| Compound | Symmetry | Theory | Remark | ΔHf [eV per atom] |
|---|---|---|---|---|
| CuY3 | P4/mmm | PET-OMat-S (machine-learned potential) | - | -0.09 |
| BeHgSi2P4 | I-4 | DFT-PBEsol | - | -0.22 |
| Cu2ZnGeS3Te | Cm | SCAN | doubtful: it includes the strain energy of another functional's geometry | -0.43 |
| MgKRbGeO4 | I-4 | DFT-PBEsol | - | -2.03 |